## β-ZrF4(100) with one added ZrF4 unit, reaction Zr(NMe2)4* → Zr(NMe2)4(g) at the added Zr atom (originally bonded to 6 F), 1.54 nm² cell
r2SCAN+rVV10 results
remark: not checked against measurements; a state may be metastable
desorption energy of the etch product: 3.00 eV

## vanadium interstitial in amorphous Si3N4, mean over the most stable site of each cell
r2SCAN+rVV10 on r2SCAN geometries results
remark: not checked against measurements; a learned potential made the glass; the guest binds to a flaw of the glass in some cells; charge or spin leaves the guest in some cells; inside a band
transition level above valence band (+4/+3): -0.78 eV

## SiO2(101) (α-cristobalite, single SiOH: 4.9 nm⁻²), C atom (in C10H16, which has no bond to the surface; bonded to 3 H and C; one of 5 alike) of reacted Sr(C5Me5)2 (split into C10H15Sr (on O) and C10H16 (with H from the slab, with no bond to the surface)), adsorbed at a surface density of 0.61 × 10¹⁴ per cm²
r2SCAN+rVV10 results
remark: other products may be lower
bond length C-H: 1.09 Å
bond length C-C: 1.49 Å
height above the adsorbate-free surface's top heavy atom: 4.7 Å

## a-InGaZnO4 surface at a coverage of 6.9 OH/nm², band of the bend of OH bonded to In and Zn (the lower in wavenumber of 2 such; one mode per cell) at the reacting site before the step O-H* + O-SiH2(NHtBu)* → (O)2SiH2* + tBuNH2 (earlier: SiH2(NHtBu)2 binds at O-H and loses NHtBu as tBuNH2), supercell cross-section 1.2 nm²
rev-vdW-DF2 results
remark: not checked against measurements; one small patch, and a learned potential made the glass; less sure, as it couples to atoms that were held
infrared intensity (per cell, field normal to the surface): 13 km/mol

## amorphous Al2O3 with 7.2 F per nm², etch step HCl(g) → Cl (on 1 Al) + H (on 1 O), with the surface's O-Al and O-Al parted (HCl splitting its H-Cl bond, starting over Al and O), 1.11 nm² cell
HSE06-D3(BJ)//r2SCAN+rVV10 results
remark: one patch of a glass that a learned potential made; the surface is metastable, as it has a lower form
calculated gap of the thin slab with its surface states (before the step): 5.53 eV
highest occupied level of the slab (before the step, relative to vacuum): -9.28 eV
lowest unoccupied level of the slab (before the step, relative to vacuum): -3.74 eV
calculated gap of the thin slab with its surface states (at the transition state): 5.57 eV

## interstitial H near the SiO2/Si(110) interface, amorphous SiO2 layer, 1.3 Å away from interface 1, bonded to 2 silicon atom(s) when the charge is +1 and 1 when it is -1
HSE results
remark: one site in one model; its rebonding leaves an atom further out short of a bond
net spin moment (charge state 0): 1 μB
length of the H atom's shortest bond, to Si (charge state 0): 1.491 Å
intrinsic atomic orbital (IAO) charge of the H atom (charge state 0): -0.11 e
largest Hirshfeld spin of one atom, on Si (charge state 0): 0.50 μB

## t-phase Hf0.5Zr0.5O2 (space group P42/nmc) with 6.25 cation% Ge and 6.25 cation% Ce, fully relaxed, single Hf14Zr14Ge2Ce2O64 SQS
HSE results
remark: not checked against measurements
shortest edge of the pseudocubic cell: 5.086 Å
middle edge of the pseudocubic cell: 5.121 Å
longest edge of the pseudocubic cell: 5.124 Å

## bare Ir(111), band of the umbrella of CH3 bonded to Pt (the lower in wavenumber of 2 such; 2 modes per cell) at the reacting site after the step Pt(MeCp)Me3 → C9H15Pt* + H* (Pt(MeCp)Me3 dissociates at a C-H bond of the ring's methyl), 1.0 nm² cell
GGA-PBEsol results
remark: such values missed their lab check in r2SCAN+rVV10; the product may have lower forms
harmonic wavenumber (intensity-weighted mean): 1179 cm-1

## Mn diffusion along the coincidence interface of Cu(111) with bcc Ta(110), 14:10 coincidence cell, rotation angle 10.2°, Ta strained by 3.1% and -2.7%
RPBE results
remark: the same calculation in r2SCAN missed its lab check; an idealized interface
migration barrier of the Mn interstitial or interstitialcy (along [-101]): 1.07 eV
migration barrier of the Mn interstitial or interstitialcy (along [1-21]): 1.07 eV

## diamond cubic Si (Fd-3m), Se on Si's site next to interstitial Cl, net spin 0 μB at charge +1 and 1 μB at charge 0
r²SCAN results
remark: it has rearranged away from the named sites; depends on the cell's size
mass-weighted displacement ΔQ between the charge states (+1/0): 0.39 amu^½ Å
largest displacement of an atom between the charge states (+1/0): 0.03 Å

## anatase titanium dioxide (I4_1/amd, no. 141), Cr_Ti, charge +1, spin 1/2, about Cs symmetry, nucleus: O with 2 Ti at 1.88 to 1.92 Å and 1 Cr at 2.07 Å, 2.07 Å from the atom with the most spin
HSE results
principal ¹⁷O hyperfine value (smallest in size): 1.78 MHz
principal ¹⁷O hyperfine value (middle in size): 5.63 MHz
principal ¹⁷O hyperfine value (largest in size): -10.4 MHz
core-polarization part of the isotropic ¹⁷O hyperfine coupling: 1.40 MHz

## gaseous La(OAc)3, name: tris(acetato)lanthanum
r2SCAN-D4//ωB97X-D3(BJ) results
remark: not checked against measurements; the ion is at best metastable
adiabatic electron affinity: -0.03 eV
anion vertical detachment energy: 0.64 eV

## A-lanthanum oxide, Mn_La, charge +2, spin 1, about C3v symmetry, nucleus: La with 7 O at 2.35 to 2.73 Å, 4.03 Å from the atom with the most spin, mean of 6 alike
PBEsol on HSE06 geometries results
net spin on the atom (in its Voronoi cell): 0.001 electrons

## the aqueous cleavage of the Si-O bond of Si(OH)3-OH by water (helped by ethylenediamine), 3 further explicit waters, etchant at 1 mol/L, an alternative to the lowest path found, associative path
r2SCAN-D4/SMD//B3LYP-D4 results
remark: this method missed its lab check
Gibbs energy barrier at 25 °C (largest rise from the reactants or any minimum reached first): 56.5 kJ/mol

## reaction Rh(hfac)(CO)2* + O* → Rh(hfac)(CO)* + CO2* on Rh(111) precovered with 7.6 O per nm², 1.57 nm² cell, hfac: hexafluoroacetylacetonate
optB88-vdW//rev-vdW-DF2 results
remark: the same calculation in rev-vdW-DF2 missed its lab check on clean surfaces' barriers; the layer rearranges into a higher form than its reference, and a lower one may exist; the layer has a lower arrangement that the search missed; the search may have missed a lower arrangement of the layer; the barrier may be too low, as DFT didn't follow the whole path; DFT didn't follow the whole path
activation barrier from the separately adsorbed reactants: 1.32 eV

## gallium arsenide, W_i, charge +2, spin 1, about C3v symmetry, nucleus: As with 4 Ga at 2.38 to 2.47 Å, 5.07 Å from the atom with the most spin, mean of 3 alike
PBEsol on HSE06 geometries results
remark: the isotropic part lacks core polarization; in a test radical the isotropic part was over 25% off the all-electron value
isotropic ⁷⁵As hyperfine coupling a: 15.1 MHz
axial ⁷⁵As hyperfine coupling b (A∥ = a + 2b): 4.54 MHz